Calculated properties

Formula; Space group; System; Method; Calculated band-gap energy [eV]
Ti2Pd2Sn; R-3m; (10-11) surface, 7.4 Å film; HSE06; 0.00
Ba5 In2 Zn1; -; thin (010)-oriented layer, about 7 Å thick (on the ordered crystal's own axes); HSE06; 0.00
Bi2 Ge2 O7; C2/m; (110) facet, 11.3 Å film; HSE06; 3.46
Mg1 P2 Zn2; P-3m1; (11-20) facet, 7.8 Å film; HSE06; 1.63